ZnAlSbS (R3m, rhombohedral) was studied in HSE06, where its computed band gap equals 0.64 eV.
Within PBEsol, GaAl4N2P3 (I-4m2, tetragonal) (under biaxial strain of -0.8% in the (001) plane) is found to have a computed band gap of 0.00 eV.
Experiment gives CdS (F-43m) a band gap of 2.4 eV (zincblende, 300 K, direct). Within HSE06, zincblende cadmium sulfide is found to have a computed band gap of 2.12 eV.
Within rev-vdW-DF2, InAl3AsP3 (Amm2, orthorhombic) is found to have a computed band gap of 0.93 eV.
KScTe2 (P6_3/mmc, hexagonal) (using the RbScTe2 cell parameters) was studied in HSEsol, where its computed band gap equals 1.52 eV.
In experiments on unstrained I (Cmce), the band gap is 1.25 eV. I (iodine) (P2/c, monoclinic) (under biaxial strain of -2% in the (001) plane) was studied in rVV10, where its computed band gap equals 0.60 eV.
AlB3N4 (P-4m2, tetragonal) (at a pressure of 6 GPa) was studied in HSE06, where its computed band gap equals 4.75 eV.
Within rVV10, Sn3S2Se4 (Cm, monoclinic) is found to have a computed band gap of 0.37 eV.
Within PBEsol+D3(BJ)+SOC, Cs2Ca2PAs (P4mm, tetragonal) is found to have a computed band gap of 1.50 eV.
Within HSE06, ScNbCo4 (F-43m, cubic) (+2% biaxial strain in (110), no Poisson relaxation) is found to have a computed band gap of 0.00 eV.
Within PBEsol, InSn2Te3 (P-3m1) is found to have a computed band gap of 0.00 eV.
Within HSE06, ZnCdC2N4 (P2/m, monoclinic) is found to have a computed band gap of 3.27 eV.
Within DD-r2SCANH, Ag2Ga2SSe3 (C2) (-0.8% biaxial strain in the (001) plane) is found to have a computed band gap of 1.83 eV.
HfCu3 (Pm-3m, cubic) was studied in PBEsol, where its computed band gap equals 0.00 eV.
TaNbGe (Fmmm, orthorhombic) (uniaxial [001] strain of +1%) was studied in HSE06, where its computed band gap equals 0.00 eV.
Within HSE06, AgCu2InS4 (I-42m, tetragonal) is found to have a computed band gap of 0.00 eV.
Within LC-ωPBE, Sc2O2Se (P-3m1, trigonal) (uniaxial [0001] strain of -2%) is found to have a computed band gap of 7.26 eV.
Within r2SCAN+D3(BJ), Zr6AlN (R-3, rhombohedral) is found to have a computed band gap of 0.00 eV.
YGe3 (Cmcm, orthorhombic) was studied in HSE06, where its computed band gap equals 0.00 eV.
L12 VPt3 (uniaxial [001] strain of +1.5%) was studied in PBEsol, where its computed band gap equals 0.00 eV.
Within PBEsol, CdAl2GeN4 (I-42m, tetragonal) (using the ZnAl2GeN4 cell parameters) is found to have a computed band gap of 2.48 eV.
Mg4ZnO5 (R-3m, rhombohedral) was studied in DD-PBE0, where its computed band gap equals 6.43 eV.
Within MS-PBEl, CaAuCuGe2 (I-4m2, tetragonal) is found to have a computed band gap of 0.00 eV.
Sr2LaRuO6 (P-1, triclinic) was studied in PBEsol+DMFT (remark: not the ground state), where its computed band gap equals 1.35 eV.
ZrNi4Ag (F-43m, cubic) was studied in LDA, where its computed band gap equals 0.00 eV.
Within HSE03, Ir2Cu2Ag (C2/m) is found to have a computed band gap of 0.00 eV.
SnSi5 (I-4m2, tetragonal) (uniaxial [001] strain of +1.5%) was studied in HSE06, where its computed band gap equals 0.86 eV.
Within HSE06, BaZnBiH (P3m1, trigonal) is found to have a computed band gap of 0.95 eV.
delafossite copper aluminum oxide (R-3m, rhombohedral) (+1.6% uniaxial deformation along [11-20], cell otherwise fixed) was studied in r2SCAN+D4, where its computed band gap equals 2.23 eV.
When VB2 (P6/mmm) is measured, the band gap is 0 eV (a metal, no gap). VB2 (vanadium diboride) (R-3m, rhombohedral) was studied in PBEsol, where its computed band gap equals 0.00 eV.
Within HSE06, Cu2AuZn3 (P4/mmm, tetragonal) (using the Pt2AuZn3 cell parameters) is found to have a computed band gap of 0.00 eV.
Experimentally, unstrained MgSe (zinc blende, F-43m) has a band gap of 4.05 eV (300 K). Within HSE06, wurtzite magnesium selenide (uniaxial [1-100] strain of +0.75%) is found to have a computed band gap of 3.61 eV.